According to r2SCAN, Cu2HPTe4 (P1) (remark: doubtful: it includes the strain energy of another functional's geometry) has a formation energy from the elements of 0.07 eV per atom.